Calculated properties

Within DFT-PBE, actinium nitride (AcN) (Fm3̄m, #225) is found to have a net magnetization of 0.00 Bohr magnetons per atom.

CsKSnI₆ (Cm, #8) was studied in r2SCAN+rVV10, where its net magnetization equals 0.00 Bohr magnetons per atom.